DFT results

(101)-oriented alpha-cristobalite SiO<sub>2</sub> with 4.9 Q3 Si-OH surface sites per nm², band of the rock of CH3 bonded to N (the highest in wavenumber of 3 such; 3 modes per cell) at the reacting site after the step O-SiMe3* + Sn(NMe2)4 → O-Sn(NMe2)3* + SiMe3(NMe2) (earlier: SiMe3(NMe2) binds at O-H and loses NMe2 as HNMe2), 1.6 nm² cell by r2SCAN+rVV10 (remark: the product may have lower forms) → share of the named motion in the band 74 %